A nanosheet of rhombohedral TiP₂S₆ in #146 (1L) was studied in LDA, where its hole effective mass (harmonic mean over directions) equals 1.007 m0. rhombohedral CdAt₂ in #166 was studied in TASK, where its hole effective mass (harmonic mean over directions) equals 0.718 m0. tetragonal Cs₂NaLaBr₄Cl₂ in #139 was studied in PBEsol+D3(BJ) (remark: doubtful), where its hole effective mass (harmonic mean over directions) equals 1.341 m0. A nanosheet of monoclinic InSb₃S₆ in #11 (1L) was studied in rVV10, where its hole effective mass (harmonic mean over directions) equals 0.613 m0. Within r2SCAN, orthorhombic gallium niobate (GaNbO₄) in #30 (remark: doubtful) is found to have a hole effective mass (harmonic mean over directions) of 2.163 m0. monoclinic GaSc₂Al₂N₅ in #12 was studied in r2SCAN, where its hole effective mass (harmonic mean over directions) equals 0.494 m0. Within r2SCAN, monoclinic LuZnPO in #12 is found to have a hole effective mass (harmonic mean over directions) of 0.361 m0. Within r2SCAN+rVV10, a nanosheet of monoclinic Sn₄Ge₄Se₅Te₃ in #6 (2 monolayers) (remark: doubtful: the cells may differ in a second way, such as a distortion that only some of them made, so their differences needn't come from the stated change) is found to have a hole effective mass (harmonic mean over directions) of 0.212 m0. Li4BaAs2 in R-3m was studied in WC, where its hole effective mass (harmonic mean over directions) equals 0.354 m0. Within PBEsol, Fr5Cl2I3 in C2/m (remark: doubtful) is found to have a hole effective mass (harmonic mean over directions) of 1.504 m0. monoclinic Cs₃Au₂I in #15 was studied in r2SCAN (remark: doubtful), where its hole effective mass (harmonic mean over directions) equals 1.409 m0. tetragonal potassium manganese chloride (KMnCl₃) in #127 was studied in PBEsol (remark: not the ground state; doubtful), where its hole effective mass (harmonic mean over directions) equals 0.669 m0. tetragonal CsRbH₂Cl₄ in #97 was studied in SG4 (remark: doubtful), where its hole effective mass (harmonic mean over directions) equals 1.669 m0. Within r2SCAN+D3(BJ), orthorhombic RbAg₂Cl₃ in #71 is found to have a hole effective mass (harmonic mean over directions) of 1.072 m0. orthorhombic GaAl₃BAs₅ in #44 was studied in EV93, where its hole effective mass (harmonic mean over directions) equals 0.246 m0. Cu2CdSiSSe3 in Cm was studied in HLE16 (remark: doubtful), where its hole effective mass (harmonic mean over directions) equals 0.613 m0. Within HSE06, CsPdO6I in P312 (remark: doubtful) is found to have a hole effective mass (harmonic mean over directions) of 3.195 m0. orthorhombic TaNbSbO₇F in #38 was studied in SCAN+rVV10, where its hole effective mass (harmonic mean over directions) equals 2.164 m0. Within HSEsol, rhombohedral YLuO₃ in #161 (remark: doubtful) is found to have a hole effective mass (harmonic mean over directions) of 1.803 m0. cubic SnSiC₄N₈ in #215 was studied in PBEsol (remark: doubtful), where its hole effective mass (harmonic mean over directions) equals 1.410 m0. Within SCAN+rVV10, CsK2Li3Se3O12 in Imm2 (remark: doubtful) is found to have a hole effective mass (harmonic mean over directions) of 3.117 m0. Within MS2, orthorhombic TeSeO₄ in #46 is found to have a hole effective mass (harmonic mean over directions) of 1.736 m0. NaLiS2 in I-4m2 was studied in vdW-DF3-opt1 (remark: doubtful), where its hole effective mass (harmonic mean over directions) equals 0.922 m0. Within rSCAN, monoclinic Al₈As₃PSb₄ in #5 is found to have a hole effective mass (harmonic mean over directions) of 0.280 m0.